Computed values

Crystal & Space group & Case & Functional & Remark & ΔP_min, lowest principal value of the transition-state elastic dipole tensor less the orientational average of the ground-state one (P > 0 for expansion) [eV] & Intermediate principal value of the saddle-point elastic dipole tensor relative to the orientation-averaged ground state (positive = expansive) [eV] & Highest principal value of the activation elastic dipole tensor (saddle point minus orientation-averaged ground state, positive for expansion) [eV] \\
\hline
body-centered cubic tantalum & - & migration of the Ag_{Ta}–V_{Ta} pair, path: the lowest for long-range travel & RPBE & the same calculation in PBEsol missed its lab check & -1.4 & 3.7 & 3.7 \\
rhombohedral LaAlO3 & R-3c & Ge migration by the interstitial mechanism, path: the lowest for long-range travel, charge 0 & DFT-HSE06 & rough, as the host's stress is far from linear; depends on the cell's size; a rival form or path lies close; not checked against measurements & 5.5 & 12.8 & 34.2 \\